Calculated properties

crystal & space group & system & theory & remark & result \\
\hline
TaNbVW & F$\bar{4}$3m & - & r2SCAN+SOC & - & ΔH$_{f}$ 0.00 eV per atom \\
CoAlCl6 & C2 & sheet, 1 layer & GW (G0W0@r2SCAN) & - & calculated minimum direct band gap 4.877 eV \\
CaOCl & C2/m & nanosheet, 1 ML & HISS & - & CBM effective mass 0.77 m₀ \\
FeCoSi & Pnma & - & DFT-HSE06 & - & density of states within about 0.4 eV of the Fermi energy 0.252 states/eV per atom; spin polarization near the Fermi level -16.85 %; maximum local spin moment 3.023 μ_B \\
BaSrCa$_{2}$Sb$_{2}$O & I4mm & (100) face, 12.0 Å thick layer & DFT-r2SCAN & - & average nearest-neighbor distance ⟨d$_{NN}$⟩ 2.768 Å; slab thickness between the outermost nuclei 9.861 Å; closest atom–atom distance 2.326 Å \\
Ta$_{2}$RuNiSn$_{2}$ & I$\bar{4}$2d & - & LAK & doubtful: it includes the strain energy of another functional's geometry & ΔH$_{f}$ -0.21 eV per atom \\
SnZnCrSe$_{4}$ & Imma & $\mathrm{Au_{Sn}}$ defect, 1/4 substitution & DFT-r2SCAN & - & density of states within about 0.4 eV of the Fermi energy 0.307 states/eV per atom; spin polarization near the Fermi level 23.57 %; total magnetic moment per cell 11.16 μ_B; maximum local spin moment 3.052 μ_B \\
HfNi2ZnAl4 & I4/mmm & neutral Hf-on-Zn antisite, 32-atom cell & HSEsol & - & density of states within about 0.4 eV of the Fermi energy 0.312 states/eV per atom \\